| compound | space group | system | method | remark | result |
|---|---|---|---|---|---|
| aqueous Si–N bond cleavage by HF and H3O⁺ at a Si(NH2)-NH corner site of the Si4(NH)6 cage model of silicon nitride (other corners H-terminated) | - | direct reaction with 1 M pre-associated etchant without forming an adduct, 3 extra explicit solvent waters | r²SCAN-D4/SMD//B3LYP-D4 | this method missed its lab check; ωB97M-V's Si-N barriers are far below those from measured etch rates | ΔG‡ at 25 °C (maximum rise in G from the reactants or any prior minimum) 11.3 kJ mol⁻¹; log10 of the Eyring rate constant per bond (s⁻¹) at 25 °C and 1 M preassociated etchant 10.8 |
| Sn_Se in free-standing monolayer 1T-PtSe2 | - | - | HSE06 | a hybrid suits the metal reservoir poorly; not checked against measurements | formation energy when neutral (from α-Sn and solid Se) 1.62 eV |
| organosilicate glass (SiCOH) with one methyl group to three Si (modelled as Si30C10O55H30) | - | reaction Si-CH3 + HCl → Si-Cl + CH4 of one molecule with one Si-CH3 bond, at one 1.84 Å bond picked as typical, with the attacked Si bonded to 3 O and 1 C, and the leaving C to 3 H and 1 Si at angles of 107°, 113° and 114° to the bond | rev-vdW-DF2 on r²SCAN+rVV10 geometries | barely checked against measurements; the glass is a bond-switching model; probably about 0.2 eV too low, to judge by coupled cluster on molecules | ΔE‡ (relative to the separated gas molecule and glass) 1.76 eV; Ea (from the molecule's lowest state next to the bond) 2.16 eV |
| Si (elemental silicon) | - | Cr-C pair (Cr_i–C_Si), charge 0, spin 2, about Cs symmetry, nucleus: Cr with 1 C at 2.08 Å and 8 Si at 2.39 to 2.95 Å, part of the defect and with the most spin | PBEsol on HSE06 geometries | not checked against measurements | eQV_zz/h at the ⁵³Cr nucleus -12.3 MHz |
| amorphous InGaZnO4 (cooled at 3 K/ps) | - | In atom (bonded to 6 O at 2.06 to 2.30 Å), defect-free, quenched sample 3 | r²SCAN with semicore states | such values missed their lab check, which had only other elements; a learned potential made the glass | ¹¹⁵In NMR quadrupolar coupling parameter C_Q -197 MHz |
| monoclinic hafnium dioxide | P21/c, monoclinic | diffusion of interstitial Mn, path: the lowest for long-range travel along one line, charge +2 | r2SCAN | a change of spin could lower the barrier; not checked against measurements | Em 3.37 eV; pressure derivative of the migration barrier, dE_m/dP 8.9 Å^3 |
| wurtzite GaN | P63mc | F on N's site next to a vacancy of Ga, charge 0, C1 but nearly Cs symmetry, atom: the defect's F, with 3 Ga as neighbours | HSE06 at r²SCAN's lattice | - | highest single-atom vibrational wavenumber with all other atoms frozen 297 1/cm |
| the gas-phase dissociative ionization e⁻ + c-C4HF7 → c-C4F7⁺ + H + 2 e⁻ | - | parent molecule: heptafluorocyclobutane | r²SCAN-D4//ωB97X-D3(BJ) | - | thermochemical threshold Eth(0 K) 14.10 eV |
| β-Si3N4(0001) with 6.0 NH2 and 6.0 NH per nm² | - | band of the Si-N stretch of NH2 bonded to Si (mixed with the motion of the slab's own bonds; 2 modes per cell) at the reacting site before the step N-H* + HfCp(NMe2)3 → N-Hf(C5H5)(NMe2)2* + HNMe2, 1.5 nm² cell | rev-vdW-DF2 | such values missed their lab check in r2SCAN+rVV10 | harmonic freq. (intensity-weighted avg.) 810 1/cm |
| monoclinic (P21/c) HfO2 with Ta on 12.5% of the cation sites and compensating vacancies on 3.12% of the cation sites | - | stress-free, one quasi-random Hf27Ta4O64 cell | r2SCAN | not checked against measurements | shortest lattice parameter of the pseudocubic cell 5.098 Å; intermediate pseudocubic lattice parameter 5.170 Å; longest pseudocubic lattice parameter 5.274 Å |
| Y,Gd-codoped polar orthorhombic (Pca2_1) Hf0.5Zr0.5O2 with Y on 3.12% and Gd on 3.12% of the cation sites and compensating vacancies on 1.56% of the O sites | - | stress-free, single Hf15Zr15YGdO63 special quasirandom structure, collective polarization reversal through the nonpolar tetragonal intermediate | PBEsol | not checked against measurements | ferroelectric switching barrier 46.5 meV per formula unit; energy offset of the reversed-polarization state from the starting state, without dopant migration 17.6 meV per formula unit; half of the polarisation reversal 2P_s along the c-axis 49.3 μC cm⁻² |
| adsorbed CH2NH on Ru(10-15) | - | - | detailed balance with unit sticking on RPBE//rev-vdW-DF2 | the same calculation in rev-vdW-DF2 missed its lab check on binding energies | log10 of the thermal desorption rate constant k_des in s⁻¹ at 200 °C 0.7; log10 of the thermal desorption rate constant k_des in s⁻¹ at 300 °C 3.6; log10 of the thermal desorption rate constant k_des in s⁻¹ at 400 °C 5.5 |